* bixbyite diindium trioxide in Ia-3, $\mathrm{Ti_{In}}$-$\mathrm{Mg_{In}}$, charge +1, spin 1/2, on the In site with 6 O at a mean 2.18 Å and the In site with 6 O at a mean 2.19 Å, about C1 symmetry, nucleus: In with 6 O at 2.12 to 2.36 Å, 2.36 Å from the atom with the most spin: HSE06 (remark: a lower, rearranged state exists; the isotropic part lacks core polarization) smallest-magnitude principal value of the ¹¹⁵In hyperfine tensor -27.0 MHz, intermediate-magnitude principal value of the ¹¹⁵In hyperfine tensor -27.8 MHz, principal ¹¹⁵In hyperfine coupling constant of largest magnitude -31.6 MHz